Calculated properties

According to HSE06 hybrid DFT, Ni₃RhSe₆ (R3, rhombohedral) has a calculated band gap E_g of 0.00 eV.
According to r2SCAN meta-GGA, Au₇Mn (I4/mmm, tetragonal) has a compression modulus of 147 GPa.